Calculated properties

compound, case, functional, remark, thermochemical threshold energy at 0 K [eV]
gas-phase dissociative electron attachment e⁻ + BCl2(hfac) → BCl2⁻ + hfac, hfac: hexafluoroacetylacetonato, B2GP-PLYP-D3(BJ)//ωB97X-D3(BJ), not checked against measurements, 4.36
the gas-phase dissociative ionization e⁻ + InMe3(SMe2) → InMe3 + Me2S⁺ + 2 e⁻, -, CCSD(T)//ωB97X-D3(BJ), not checked against measurements, 9.22
gas-phase dissociative ionization e⁻ + SiMe3(NHtBu) → SiMe2(NHtBu) + CH3⁺ + 2 e⁻, -, CCSD(T)//ωB97X-D3(BJ), not checked against measurements, 13.69
gas-phase dissociative ionization e⁻ + V(NtBu)F3 → V(NtBu)F2⁺ + F + 2 e⁻, -, PBE0-D3(BJ)//ωB97X-D3(BJ), not checked against measurements, 13.58
gas-phase ion-pair formation e⁻ + TeCl(NEt2) → TeCl⁻ + NEt2⁺ (rearranged) + e⁻, -, ωB97M-V//ωB97X-D3(BJ), not checked against measurements, 4.70
gas-phase dissociative ionization e⁻ + YCp2(SH) → YCp(SH) + Cp⁺ + 2 e⁻, -, ωB97M-V//ωB97X-D3(BJ), not checked against measurements, 13.05
the gas-phase dissociative ionization e⁻ + Mn(SiH3)(CO)5 → Mn(CO)5⁺ + SiH3 + 2 e⁻, -, ωB97M-V//ωB97X-D3(BJ), not checked against measurements; far from the other functionals; the double hybrid and the other functionals disagree, 9.77
gas-phase dissociative electron attachment e⁻ + SbMe2(NHtBu) → SbMe(NHtBu)⁻ + CH3, -, B2GP-PLYP-D3(BJ)//ωB97X-D3(BJ), not checked against measurements, 1.50